Computed values

## monoclinic ordered Sn₀.₅Ge₀.₅Se (space group Cm, monoclinic)
HSE results
remark: doubtful: it includes the strain energy of another functional's geometry
mixing energy relative to GeSe and SnSe in the I4/m structure: 8.077 meV atom⁻¹

## tetragonal NbVW (space group I4mm, tetragonal)
r²SCAN results
volume per atom: 15.7 Å³/atom

## tetragonal Au₂PtSc₃ (space group P4/mmm, tetragonal)
LAK results
remark: doubtful: it includes the strain energy of another functional's geometry
ΔEf: -0.96 eV per atom

## NbMo5 (space group Cmmm)
r²SCAN results
volume per atom: 16.0 Å³/atom

## monoclinic Cd₂CoO₃ (space group Cc, monoclinic)
HSE12 results
remark: not the ground state
largest local magnetic moment (spin contribution): 2.605 μ_B

## tetragonal Al₇Cu (space group P4/mmm, tetragonal)
HSE results
ΔEf: -0.02 eV per atom

## rhombohedral Cl₆In₂LaRb (space group R3, rhombohedral)
HSE results
ΔEf: -1.81 eV per atom

## Ba2SrNAs (space group P4/mmm)
PET-MAD-S 1.6+D3(BJ) (machine-learned potential) results
B0: 47 GPa

## triclinic AgBaCuS₃SeSn (space group P1, triclinic)
SOGGA results
orientationally averaged effective hole mass (harmonic average): 0.788 mₑ

## rhombohedral S₃Se₂TeTi₃ (space group R3, rhombohedral), at 2 GPa
r2SCAN+D3(BJ) results
volume per atom: 20.4 Å³/atom

## tetragonal AgCu₅ (space group P4/mmm, tetragonal), +1.5% [110] uniaxial strain
r²SCAN results
volume per atom: 12.5 Å³/atom

## tetragonal Ag₂I₄S (space group I4/m, tetragonal)
r2SCAN+D3(BJ)-ATM results
static dielectric constant κ: 17.8